Calculated properties

[PBEsol+U] Cu2InAlO4 (P2/m), +1% biaxial strain in the (100) plane, other dimensions held (remark: doubtful): harmonic average of the effective mass of holes over crystal directions = 1.332 mₑ